Compound, Space group, Case, Functional, Remark, Result
orthorhombic C3H5N3O8, Cmc21, "(001) biaxial strain, ε = -0.5%", r2SCAN+rVV10, doubtful, hole effective mass (harmonic mean over directions) 5.591 mₑ
half-Heusler NiTiGe, -, "+2.4% uniaxial deformation along [111], cell otherwise fixed", HLE16, -, hole effective mass (harmonic mean over directions) 1.082 mₑ
trigonal RuHfI6, P-31m, -, TASK, doubtful, hole effective mass (harmonic mean over directions) 6.852 mₑ
Mg4ZnSSe4, P1, -1% uniaxial strain along [001], PBEsol, -, "hole effective mass (harmonic mean over directions) 0.535 mₑ; strain energy 0.394 meV atom⁻¹; σ (uniaxial, tension positive) -0.486 GPa"
Pb3GeS2SeTe, I4mm, -, r²SCAN, -, hole effective mass (harmonic mean over directions) 0.294 mₑ
tetragonal CuKCsBrCl6, P4/nmm, -, r²SCAN, -, hole effective mass (harmonic mean over directions) 0.622 mₑ; energy relative to the I-4m2 ordering -3.057 meV atom⁻¹
monoclinic C6H6N2O4S, Cc, -, GLLB-SC, doubtful, hole effective mass (harmonic mean over directions) 3.232 mₑ
Ca4Bi2O, I4/mmm, +3.6% shear strain between [001] and [100], GLLB-SC, -, hole effective mass (harmonic mean over directions) 0.251 mₑ